Simulation summary

At the PBE+D3 level, Ba2CuTlO5 (space group P4/mmm) (+2% biaxial strain in the (001) plane) shows a theoretical E<sub>gap</sub> of 0.00 eV.
At the PBE0+D3(BJ)-ATM level, NbTa<sub>2</sub>N<sub>3</sub> (space group R32) shows a theoretical E<sub>gap</sub> of 0.00 eV.
According to DFT-PBEsol, CoNi4Cu5 (space group P-6m2) (-1.5% biaxial strain in the (0001) plane) has a N(E) within ~0.2 eV of E<sub>F</sub> of 0.886 states/eV per atom, a near-E<sub>F</sub> spin polarization of -23.40 %, a largest atomic spin magnetic moment of 1.539 μ_B, a strain energy per atom of 6.674 meV atom⁻¹ and an average in-plane stress (tensile positive) of -6.843 GPa.
According to DFT-PBEsol, BeTeO4 (space group I-4) (+5.4% shear strain between [100] and [001]) has a static relative permittivity of 5.6.